DFT results

crystal  symmetry  functional  remark  formation enthalpy [eV atom⁻¹]
Ba3HfZr2P6  C2/m  SevenNet-0 (machine-learned potential)  -  -1.09
MgRu2P  Cmcm  MACE-MPA-0 (machine-learned potential)  -  -0.50
Nb5Se4  I4/m  PET-OMAD-S (machine-learned potential)  -  -0.77
Ti2MoSn  P42/mmc  r²SCAN+rVV10  -  -0.25
In5N2P2Sb  R3m  SevenNet-0 (machine-learned potential)  -  0.13
Hf6Zn4CdSi  Cmmm  hybrid DFT (HSE06)  -  -0.16
MgSc3Au2  P4/mmm  DFT (PBEsol)  -  -0.57
Na6Bi2SC4O16  Fd-3  hybrid DFT (HSE06)  doubtful: it includes the strain energy of another functional's geometry  -1.53
BaNi2Ga  P63/mmc  PET-OMat-S (machine-learned potential)  -  -0.30
RbBe4P3  R-3m  DFT (PBEsol)  -  -0.31
Au3Li7  C2/m  mBEEF  doubtful: it includes the strain energy of another functional's geometry  -0.52
Ba2Hg4Si3GeO14  Pm  DFT (LDA)  doubtful: it includes the strain energy of another functional's geometry  -2.16